Computed values

We ran r2SCAN meta-GGA on heavily V-doped Si3Ge (P-4m2) with 6.25% substitution on the Ge sublattice (7.5×10²⁰ cm⁻³) (ordered alloy, neutral dopants in a periodic supercell, undoped r2SCAN lattice parameters, without SOC) (remark: not checked against measurements) and found that its mean position of the majority-spin V d resonance in the conduction band with respect to the valence band top is 1.22 eV, its lower edge of the majority-spin V d band in the conduction band relative to the VBM is 0.99 eV, its upper edge of the majority-spin V d band in the conduction band, above the VBM is 1.69 eV, its majority-channel occupation of the conduction-band V d level is 0.0 % and its V character of the majority spin V d-derived conduction-band level is 46 %.